DFT results

| Compound | Case | Method | Remark | Vacuum level shift relative to the unmodified surface, referenced to the electrostatic potential deep in the slab [eV] |
|---|---|---|---|---|
| initially bare Ge(100), with buckled dimers (p(2×2)), after adsorbing 6.3 HF per nm² | 1.28 nm² cell | rev-vdW-DF2//r2SCAN+rVV10 | a rebuilt layer, which a real surface needn't reach; r2SCAN+rVV10 missed its lab check on level shifts | 0.93 |
| initially bare InP(110), after adsorbing 4.1 H per nm² | 1.47 nm² cell | rev-vdW-DF2//r2SCAN+rVV10 | r2SCAN+rVV10 missed its lab check on level shifts | -0.12 |
| (111)-oriented bixbyite In2O3 with 3.4 oxygen atoms per nm² of its clean surface exchanged for fluorine at 2 F per O | periodic surface cell, 1.78 nm² in area | RPBE//r2SCAN+rVV10 | a rebuilt layer, which a real surface needn't reach | 0.62 |
| HF-dosed m-ZrO2(-111), initially clean, at an uptake of 10.5 HF nm⁻² | periodic surface cell, 1.33 nm² in area | rev-vdW-DF2//r2SCAN+rVV10 | a rebuilt layer, which a real surface needn't reach | 0.11 |